Computed values

CdN3TaZn [C2/m] was studied in r²SCAN, where its relative permittivity ε_r (electronic contribution, averaged over directions) equals 9.778 and its orientationally averaged refractive index in the long-wavelength limit equals 3.127. Within PBEsol, Al2As2GaSb [Imm2] (remark: doubtful) is found to have a relative permittivity ε_r (electronic contribution, averaged over directions) of 11.98 and an orientationally averaged refractive index in the long-wavelength limit of 3.461. RaS4Sr3 [Cmmm] was studied in PBEsol, where its relative permittivity ε_r (electronic contribution, averaged over directions) equals 4.895 and its orientationally averaged refractive index in the long-wavelength limit equals 2.212. Within PBEsol, CdO3Sn [R3c] (remark: doubtful) is found to have a relative permittivity ε_r (electronic contribution, averaged over directions) of 5.294 and an orientationally averaged refractive index in the long-wavelength limit of 2.301. Within PBEsol, CsFrKNbO4 [I-4] is found to have a relative permittivity ε_r (electronic contribution, averaged over directions) of 3.060, an orientationally averaged refractive index in the long-wavelength limit of 1.749 and a linear birefringence (e-ray index minus o-ray index) of -0.009. Within PBEsol, LiCu2TaSe2S2 [P2] is found to have a relative permittivity ε_r (electronic contribution, averaged over directions) of 5.377 and an orientationally averaged refractive index in the long-wavelength limit of 2.319. Li8TeSe3O16 [P2] was studied in PBEsol, where its relative permittivity ε_r (electronic contribution, averaged over directions) equals 3.597 and its orientationally averaged refractive index in the long-wavelength limit equals 1.897. Within PBEsol, Ca3Ag3As2P [P-62m] (remark: doubtful) is found to have a relative permittivity ε_r (electronic contribution, averaged over directions) of 24.70 and an orientationally averaged refractive index in the long-wavelength limit of 4.970. Within LDA, BNbO4 [F-43m] is found to have a relative permittivity ε_r (electronic contribution, averaged over directions) of 2.847, an orientationally averaged refractive index in the long-wavelength limit of 1.687 and a linear birefringence (e-ray index minus o-ray index) of 0.000. Within PBEsol, ordered ZnSi0.25Ge0.75O3 [R3] is found to have a relative permittivity ε_r (electronic contribution, averaged over directions) of 4.621, an orientationally averaged refractive index in the long-wavelength limit of 2.150 and a linear birefringence (e-ray index minus o-ray index) of -0.023. ordered NaLiMg0.5Zn0.5Te2 [Cm] was studied in PBEsol (remark: doubtful), where its relative permittivity ε_r (electronic contribution, averaged over directions) equals 6.215 and its orientationally averaged refractive index in the long-wavelength limit equals 2.493. Within AK13, H3LiO6Si2 [Fdd2] is found to have a relative permittivity ε_r (electronic contribution, averaged over directions) of 2.230 and an orientationally averaged refractive index in the long-wavelength limit of 1.493. Al2As3Cd3GaSe3 [Cm] was studied in PBEsol (remark: doubtful), where its relative permittivity ε_r (electronic contribution, averaged over directions) equals 9.863 and its orientationally averaged refractive index in the long-wavelength limit equals 3.141. ScNbCo2Sb2 [Pmn21] was studied in SOGGA (remark: doubtful), where its relative permittivity ε_r (electronic contribution, averaged over directions) equals 19.15 and its orientationally averaged refractive index in the long-wavelength limit equals 4.376. Within r²SCAN+D4, Lu4O7S [Cm] is found to have a relative permittivity ε_r (electronic contribution, averaged over directions) of 4.495 and an orientationally averaged refractive index in the long-wavelength limit of 2.120. Within PBEsol, Sr2CaP2O8 [R-3m] is found to have a relative permittivity ε_r (electronic contribution, averaged over directions) of 3.217, an orientationally averaged refractive index in the long-wavelength limit of 1.794 and a linear birefringence (e-ray index minus o-ray index) of 0.016. As measured, TlBr0.8I0.2 (phase not stated) has a refractive index of 2.468 (at 589 nm). Within PBEsol, ordered TlBr0.8I0.2 [I4/mmm] is found to have a relative permittivity ε_r (electronic contribution, averaged over directions) of 5.734 and an orientationally averaged refractive index in the long-wavelength limit of 2.394. LiNaTe2Zn [P3m1] was studied in LDA (remark: doubtful), where its relative permittivity ε_r (electronic contribution, averaged over directions) equals 7.301 and its orientationally averaged refractive index in the long-wavelength limit equals 2.702. Ca2MgHg3O6 [C2/m] was studied in r²SCAN, where its relative permittivity ε_r (electronic contribution, averaged over directions) equals 4.188 and its orientationally averaged refractive index in the long-wavelength limit equals 2.046. Within PBEsol, KRb2Ag3O6 [P2/m] (remark: doubtful) is found to have a relative permittivity ε_r (electronic contribution, averaged over directions) of 5.017 and an orientationally averaged refractive index in the long-wavelength limit of 2.240. ordered Cs1.5Rb0.5PdH2 [Amm2] was studied in PBEsol (remark: doubtful), where its relative permittivity ε_r (electronic contribution, averaged over directions) equals 5.291 and its orientationally averaged refractive index in the long-wavelength limit equals 2.300. Within PBEsol, Cd4ZnS5 [I-4] (remark: doubtful) is found to have a relative permittivity ε_r (electronic contribution, averaged over directions) of 6.384 and an orientationally averaged refractive index in the long-wavelength limit of 2.527. ordered Sn0.5Ge0.25Si0.25O2 [P2/m] was studied in PBEsol, where its relative permittivity ε_r (electronic contribution, averaged over directions) equals 4.398 and its orientationally averaged refractive index in the long-wavelength limit equals 2.097. Within PBEsol, ordered Cs1.5K0.25Na0.25S [I-42m] is found to have a relative permittivity ε_r (electronic contribution, averaged over directions) of 3.647 and an orientationally averaged refractive index in the long-wavelength limit of 1.910.